Simulation summary

According to r2SCAN meta-GGA, amorphous Ta0.8Ti0.2O2.4 on Si (remark: a learned potential made the glass; this method failed its lab check) has a volumetric mass density of the gate dielectric of 6.134 g cm⁻³ and an insulator's high-frequency relative permittivity ε<sub>∞</sub> of 3.994.
According to r2SCAN meta-GGA, a-Hf<sub>0.9</sub>Al<sub>0.1</sub>O<sub>1.19</sub>N<sub>0.51</sub> in contact with GaP (remark: a learned potential made the glass; this method failed its lab check) has a volumetric mass density of the gate dielectric of 9.011 g cm⁻³ and an insulator's high-frequency relative permittivity ε<sub>∞</sub> of 4.977.
At the r2SCAN meta-GGA level, a-Be<sub>0.9</sub>La<sub>0.1</sub>O<sub>1.05</sub> in contact with GaN (remark: a learned potential made the glass) shows a volumetric mass density of the gate dielectric of 3.215 g cm⁻³ and an insulator's high-frequency relative permittivity ε<sub>∞</sub> of 2.935.
At the r2SCAN meta-GGA level, amorphous Ca0.6Er0.4O1.03N0.11 on 4H-SiC (remark: a learned potential made the glass) shows a volumetric mass density of the gate dielectric of 5.317 g cm⁻³ and an insulator's high-frequency relative permittivity ε<sub>∞</sub> of 3.693.
According to r2SCAN meta-GGA, a-Si<sub>0.8</sub>Zr<sub>0.2</sub>O<sub>2</sub> in contact with 4H-SiC (remark: a learned potential made the glass) has a volumetric mass density of the gate dielectric of 2.627 g cm⁻³ and an insulator's high-frequency relative permittivity ε<sub>∞</sub> of 2.398.
At the r2SCAN meta-GGA level, amorphous Mg0.8P0.2O1.3 on InAs (remark: a learned potential made the glass; this method failed its lab check) shows a volumetric mass density of the gate dielectric of 2.751 g cm⁻³ and an insulator's high-frequency relative permittivity ε<sub>∞</sub> of 2.558.
At the r2SCAN meta-GGA level, a-Be<sub>0.9</sub>Zr<sub>0.1</sub>O<sub>1.1</sub> in contact with GaN (remark: a learned potential made the glass) shows a volumetric mass density of the gate dielectric of 2.885 g cm⁻³ and an insulator's high-frequency relative permittivity ε<sub>∞</sub> of 2.925.
According to r2SCAN meta-GGA, a-Sc<sub>2</sub>Sn<sub>2</sub>O<sub>7</sub> in contact with Si (remark: a learned potential made the glass; this method failed its lab check) has a volumetric mass density of the gate dielectric of 4.872 g cm⁻³ and an insulator's high-frequency relative permittivity ε<sub>∞</sub> of 3.879.